DFT results

compound	space group	system	method	result
ordered Ge0.75Si0.25	P2_1/m, no. 11	+1% equibiaxial strain in (001)	GFN1-xTB (tight binding)	mean atomic volume 24.0 Å³ per atom
AlCuTi2	Pmmm, no. 47	pressurized to 4 GPa	r2SCAN meta-GGA	DOS near EF (about ±0.2 eV) 0.756 states/eV per atom